DFT results

Calculations on neutral O in an interstitial position in La₇Bi₂SbN₂ in I4/mmm (24-atom supercell) with PBEsol yield a N(E) within ~0.4 eV of EF of 0.668 states/eV per atom.

With HSE06, we obtain for a neutral vacancy on the P sublattice in La₆RhP₂S₃ in C2/m (36-atom supercell) a N(E) within ~0.4 eV of EF of 0.447 states/eV per atom.